Computed values

1. KTl₂MgF₅ (Immm): r2SCAN shifted to the HSE06 gap refractive index n along [100] at λ = 589 nm 1.85, b-axis refractive index at 589 nm 1.82, real part of the refractive index for E ∥ c at 589 nm 1.75